LAK on r²SCAN geometries run on amorphous InGaZnO4 of low density (5.53 g/cm³), O atom (bonded to 2 In and 1 Ga; to 3 In and 1 Ga without the defect; 3.55 Å from the defect) at interstitial H (charge -1; as a hydroxyl; nearest metals Zn at 2.5 Å, Ga at 2.6 Å, In at 2.7 Å, Zn at 2.8 Å and Ga at 3.0 Å) (remark: such values missed their lab check; a learned potential made the glass; the structure isn't a minimum in HSE06; metals trap two of the electrons, and in HSE06 such forms are almost never as stable as charge +1; includes a lasting rearrangement of the glass) finished: NQCC C_Q for ¹⁷O = -2.99 MHz